compound, symmetry, functional, result
SnSbAs, Imm2, r2SCAN+rVV10, density of states at the Fermi energy including spin-orbit interaction 0.29 per eV per atom
InPt7Ho12, "I4/mcm, tetragonal", DFT (r2SCAN), density of states at the Fermi energy including spin-orbit interaction 0.71 per eV per atom
Mn8TaZr3, "Cm, monoclinic", DFT (r2SCAN), density of states at the Fermi energy including spin-orbit interaction 0.73 per eV per atom; cohesion energy calculated with SO coupling 4.28 eV atom⁻¹
Au3LaTe3, "R-3, rhombohedral", r2SCAN+rVV10, density of states at the Fermi energy including spin-orbit interaction 0.02 per eV per atom
AgRh3Hf8, "P4/mmm, tetragonal", DFT (r2SCAN), density of states at the Fermi energy including spin-orbit interaction 0.60 per eV per atom
W3Rh5, Amm2, DFT (r2SCAN), density of states at the Fermi energy including spin-orbit interaction 0.78 per eV per atom; cohesion energy calculated with SO coupling 6.32 eV atom⁻¹
Ag2Au6Zn, P42/mnm, DFT (r2SCAN), density of states at the Fermi energy including spin-orbit interaction 0.28 per eV per atom
Sn5Ga, "Cmmm, orthorhombic", DFT (r2SCAN), density of states at the Fermi energy including spin-orbit interaction 0.52 per eV per atom
TaW2Mo, Immm, DFT (r2SCAN), density of states at the Fermi energy including spin-orbit interaction 0.38 per eV per atom
Ir2Rh3La2B4, "Fmmm, orthorhombic", DFT (r2SCAN), density of states at the Fermi energy including spin-orbit interaction 0.36 per eV per atom; cohesion energy calculated with SO coupling 6.34 eV atom⁻¹
OsCu2RbCl8, "P-1, triclinic", r2SCAN+U+rVV10, density of states at the Fermi energy including spin-orbit interaction 0.17 per eV per atom
Zr3Ti2TaN6, C2/m, DFT (r2SCAN), density of states at the Fermi energy including spin-orbit interaction 0.40 per eV per atom; cohesion energy calculated with SO coupling 6.96 eV atom⁻¹